1. gas-phase ligand exchange TiCpCl3 + SiH3N(CH3)2 → Ti(N(CH3)2)CpCl2 + SiH3Cl: ωB97X-D3(BJ) length of the newly formed Ti–N bond in the first product 1.85 Å, MBO of the newly formed Ti–N bond in product 1 1.20, q_Ti (Hirshfeld, product 1) 0.36 e, d(Si–Cl) of the new bond in the second product 2.05 Å, Si-Cl Mayer BO (bond formed, product 2) 1.13, Hirshfeld atomic charge of Si in the second reaction product 0.34 e
2. the gas-phase protolysis Ti(NH2)2F2 + NH3 → Ti(NH2)3F + HF: ωB97X-D3(BJ) length of the newly formed Ti–N bond in the first product 1.88 Å, MBO of the newly formed Ti–N bond in product 1 1.13, q_Ti (Hirshfeld, product 1) 0.63 e, d(H–F) of the new bond in the second product 0.93 Å, H-F Mayer BO (bond formed, product 2) 0.97